Calculated properties

At the transition-state theory on ωB97M-V//r²SCAN+rVV10 level, the reaction O-SiPh(OMe)2* + H2O → O-SiPh(OH)(OMe)* + MeOH (co-reactant's ligand exchange; following O-H* + SiPh(OMe)3 → O-SiPh(OMe)2* + MeOH; the grafted Si is bonded to one O of the surface) on α-cristobalite SiO2(101) with 4.9 single silanols per nm² (1.63 nm² cell) (remark: r2SCAN+rVV10 missed its lab check on barriers; a higher saddle may lie on the way) shows a log10 k_ads→TS (k in s⁻¹) at 300 °C of -0.1 and a log10 k_ads→TS (k in s⁻¹) at 400 °C of 1.5.

At the transition-state theory on r²SCAN+rVV10 level, the reaction Si4H10(g) → Si2H5* + Si2H5* (dissociative adsorption) at two bonded surface atoms (bare Si and bare Si) on otherwise H-passivated Si(110) surface (1.25 nm² cell) (remark: this method missed its lab check on barriers; a lower path may exist; crowded by its periodic images) shows a log10 k_ads→TS (k in s⁻¹) at 400 °C of 9.2, a log10 k_ads→TS (k in s⁻¹) at 600 °C of 10.0, a log10 k_ads→TS (k in s⁻¹) at 800 °C of 10.5 and a log10 k_ads→TS (k in s⁻¹) at 1000 °C of 10.9.

According to transition-state theory on HSE06-D3(BJ)//r²SCAN+rVV10, the reaction C3H8(g) → CH(CH3)2* + H* (dissociative adsorption; CH(CH3)2 goes to the Si atom and H to the C atom) at an atom of a step's edge and a top atom bonded to it (bare C and bare Si) on 4H-SiC(0001) with single-bilayer steps and hydrogen passivation everywhere but the reaction site (2.62 nm² cell) (remark: r2SCAN+rVV10 missed its lab check on barriers) has a log10 k_ads→TS (k in s⁻¹) at 1100 °C of 9.2, a log10 k_ads→TS (k in s⁻¹) at 1350 °C of 9.8 and a log10 k_ads→TS (k in s⁻¹) at 1600 °C of 10.3.

According to transition-state theory on RPBE//r²SCAN+rVV10, the reaction AsH3(g) → AsH2* + H* (dissociative adsorption) at the two atoms of one dimer (bare Si and bare Si) on clean Si(001)-(2×1) surface with one Ge substituted just below the reaction site (2.36 nm² cell) (remark: r2SCAN+rVV10 missed its lab check on barriers) has a log10 k_ads→TS (k in s⁻¹) at 800 °C of 10.5 and a log10 k_ads→TS (k in s⁻¹) at 1000 °C of 10.8.

At the transition-state theory on RPBE//r²SCAN+rVV10 level, the reaction O-H* + O-Hf(NMe2)3* → (O)2Hf(NMe2)2* + HNMe2 (later ligand exchange; following O-H* + Hf(NMe2)4 → O-Hf(NMe2)3* + HNMe2; the grafted Hf is bonded to two O and one OH of the surface) on hydroxylated m-HfO₂(001) with 7.6 bridging OH groups per nm² (1.06 nm² cell) (remark: r2SCAN+rVV10 missed its lab check on barriers) shows a common logarithm of the reaction rate constant over the barrier (s⁻¹) at T = 100 °C of 8.8, a common logarithm of the reaction rate constant over the barrier (s⁻¹) at T = 200 °C of 9.7, a common logarithm of the reaction rate constant over the barrier (s⁻¹) at T = 300 °C of 10.3 and a common logarithm of the reaction rate constant over the barrier (s⁻¹) at T = 400 °C of 10.8.

According to transition-state theory on RPBE//r²SCAN+rVV10, the etch step *NbF2 + *F → NbF3(g) (the Nb is an adatom, and takes F from the terrace) on Nb(110) bearing 7.3 terrace F per nm² (1.23 nm² cell) (remark: not checked against measurements; the products lie above the transition state) has a log10(k [s⁻¹]) of the activated step at 25 °C of 2.4, a log10(k [s⁻¹]) of the activated step at 250 °C of 6.9 and a log10(k [s⁻¹]) of the activated step at 600 °C of 9.4.

At the transition-state theory on rev-vdW-DF2//r²SCAN+rVV10 level, the reaction Hf-N-H* + AlCl3 → Hf-N-AlCl2* + HCl (next cycle's ligand exchange; following N-H* + HfCl4 → N-HfCl3* + HCl and then N-HfCl3* + NH3 → N-HfCl2(NH2)* + HCl and then N-HfCl2(NH2)* + NH3 → N-HfCl(NH2)2* + HCl and then N-HfCl(NH2)2* + NH3 → N-Hf(NH2)3* + HCl; the grafted Hf is bonded to one N and two NH2 of the surface) on beta-Si₃N₄ (0001) surface, 6.0 NH₂/nm² + 6.0 NH/nm² (1.50 nm² cell) (remark: r2SCAN+rVV10 missed its lab check on barriers; the products lie above the transition state; the saddle may be that of another motion) shows a log10 k_ads→TS (k in s⁻¹) at 100 °C of -0.6, a log10 k_ads→TS (k in s⁻¹) at 200 °C of 2.3, a log10 k_ads→TS (k in s⁻¹) at 300 °C of 4.3 and a log10 k_ads→TS (k in s⁻¹) at 400 °C of 5.6.

At the transition-state theory on rev-vdW-DF2//r²SCAN+rVV10 level, the reaction NH3 → NH2* + H* (dissociative adsorption) on bare α-Al2O3(0001) (1.37 nm² cell) (remark: r2SCAN+rVV10 missed its lab check on barriers) shows a log10 k_ads→TS (k in s⁻¹) at 100 °C of 1.2, a log10 k_ads→TS (k in s⁻¹) at 200 °C of 3.3, a log10 k_ads→TS (k in s⁻¹) at 300 °C of 4.7 and a log10 k_ads→TS (k in s⁻¹) at 400 °C of 5.7.

According to transition-state theory on r²SCAN+rVV10, the ligand transfer O* + Hacnac → O-H* + acnac* (acnac = 4-iminopent-2-en-2-olate), which hands acnac to a top Zn atom (originally bonded to 3 O) on bare (10-10) surface of wurtzite ZnO (1.34 nm² cell) (remark: not checked against measurements) has a log10 k_ads→TS (s⁻¹) at 150 °C, adsorbed state as reactant of 11.8, a log10 k_ads→TS (s⁻¹) at 250 °C, adsorbed state as reactant of 12.0 and a log10 k_ads→TS (s⁻¹) at 350 °C, adsorbed state as reactant of 12.1.

At the transition-state theory on HSE06-D3(BJ)//r²SCAN+rVV10 with a ωB97M-V cluster correction level, the reaction SiH3* + H* → SiH2* + H2(g) (elimination from an adsorbed fragment; the group's H leaves with the other site's H) at neighbouring atoms of two dimers in one row (Ge-SiH3 and Ge-H) on H-terminated Ge(001)-(2×1) except at the reaction site (2.56 nm² cell) (remark: not checked against measurements; may be too high, as the path was followed without spin) shows a common logarithm of the reaction rate constant over the barrier (s⁻¹) at T = 300 °C of -9.2, a common logarithm of the reaction rate constant over the barrier (s⁻¹) at T = 400 °C of -5.8 and a common logarithm of the reaction rate constant over the barrier (s⁻¹) at T = 500 °C of -3.3.